kotulskite (PdTe) (space group P6₃/mmc, #194), uniaxially strained by -2.25% along [0001] by r2SCAN+SOC -> density of states within about 0.2 eV of the Fermi energy 0.524 states/eV per atom, average electron speed at the Fermi level 5.416 10⁵ m/s, E(ε) − E(0) 3.628 meV atom⁻¹, tension-positive uniaxial stress -2.448 GPa
trigonal Ta₂Zr₂CN (space group P3m1, #156) by SOGGA -> density of states within about 0.2 eV of the Fermi energy 0.609 states/eV per atom